Computed values

When BaSrZrSnO6 [P4/mmm] (2/2 superlattice) is calculated with GGA-PBEsol, the calculated band-gap energy is 1.97 eV.